With PBE, we obtain for ZrTaN2 (P-3m1) (remark: doubtful: it includes the strain energy of another functional's geometry) a formation energy of -1.22 eV per atom. Calculations on MgZn4S5 (R3m) with LDA yield an electron effective mass of 0.18 electron masses.